When Co₂CrTiSb₂ (R3m, No. 160) (+1.5% [11-20] uniaxial strain, lateral dimensions fixed) is calculated with vdW-DF, the density of states within about 0.2 eV of the Fermi energy is 0.516 states/eV per atom, the spin polarization ratio near the Fermi energy is 99.58 % and the largest on-site spin moment is 2.509 Bohr magnetons.

When ordered W₀.₄Mo₀.₆ (C2/m, No. 12) is calculated with PBEsol, the theoretical energy gap is 0.00 eV.

When TiSiC₂ (Cm, No. 8) (+2.4% equibiaxial strain in (001)) is calculated with r2SCAN, the harmonic average of the effective mass of holes over crystal directions is 1.117 m0.

When ordered In₀.₂₅Ga₀.₅Al₀.₂₅P (Cm, No. 8) is calculated with PBEsol, the atomic volume is 21.4 Å3/atom.

When rutile HfO₂ (-2% uniaxial strain parallel to [100]) is calculated with WC, the E_strain is 2.071 meV/atom and the axial stress under uniaxial loading (tensile positive) is -2.505 GPa.

Experimentally, TiH2 (Fm-3m) has a formation enthalpy of -144 kJ/mol (cubic, 298 K). When cubic TiH₂ is calculated with LAK, the E_f is -0.49 eV atom⁻¹.

When ordered Zr₀.₂₅Ti₀.₇₅O₂ (Cm, No. 8) (pressure: 10 GPa) is calculated with CHGNet 0.3.0 (machine-learned potential), the atomic volume is 12.2 Å3/atom.

When ordered HgSe₀.₅Te₀.₅ (R3m, No. 160) is calculated with MACE-MPA-0 (machine-learned potential), the G_H is 13.94 GPa, the E_Hill is 37.26 GPa, the stiffness matrix element C11 is 62.31 GPa, the stiffness matrix element C12 is 28.84 GPa, the stiffness matrix element C13 is 23.84 GPa and the stiffness matrix element C33 is 64.72 GPa.

In the lab, unstrained Zr0.5Ti0.5O2 (orthorhombic, Pbcn) shows a density of 5.15 g/cm³ (theoretical density from unit cell). We ran PBE on ordered Zr₀.₅Ti₀.₅O₂ (Cmmm, No. 65) (+2% equibiaxial strain in (001)) and found that its a-axis lattice constant is 6.842 Å, its lattice parameter b is 6.915 Å, its cell parameter along the c axis is 3.095 Å, its volumetric mass density is 4.606 g/cm^3, its average nearest-neighbor distance ⟨d_NN⟩ is 2.026 Å and its distance from titanium to the closest atom in its first coordination shell is 2.008 Å.

When SnSi₂Ge₃ (Imm2, No. 44) is calculated with PBEsol, the transverse sound velocity v_t of the polycrystalline aggregate is 3.185 km/s and the Debye temperature from elastic constants is 367.1 K.

When GeSiCSn (P3m1, No. 156) (pressure: 12 GPa) is calculated with PBEsol, the a-axis lattice constant is 3.313 Å, the cell parameter along the c axis is 20.43 Å, the volumetric mass density is 5.936 g/cm^3, the average nearest-neighbor distance ⟨d_NN⟩ is 2.085 Å, the distance from silicon to the closest atom in its first coordination shell is 1.774 Å and the first-shell Si bond distance (max.) is 1.871 Å.

When Sr2HfSnO6 (Fm-3m) is calculated with PBE (remark: doubtful: it includes the strain energy of another functional's geometry), the E_f is -2.74 eV atom⁻¹.